DFT results

compound & symmetry & system & theory & result \\
\hline
CuFeCoGe$_{2}$ & P2/c, no. 13 & - & GAM & density of states within about 0.4 eV of the Fermi level 0.694 states/eV per atom \\
Ag$_{2}$CdGeTe$_{2}$S$_{2}$ & C2, no. 5 & - & r²SCAN & mean electron mass 0.11 electron masses \\
Fe$_{2}$Co$_{2}$Al(0001) slab & R$\bar{3}$m, no. 166 & 4.1 Å film & PBEsol+SOC & density of states within about 0.2 eV of the Fermi level 0.721 states/eV per atom; largest spin moment on one atom 2.825 μB; largest orbital moment on one atom, in size 0.061 μB \\
TiNb$_{2}$Mo$_{3}$(101) slab & P4/mmm, no. 123 & 12.0 Å film & GGA-PBEsol & work function 3.76 eV \\